We ran DD-RSH-CAM on Re on In's site in zinc-blende InAs in F-43m and found that its dNN(Re–As) at q = 0 is 2.41 Å and its off-center distance of the Re dopant, charge state 0 is 0.04 Å.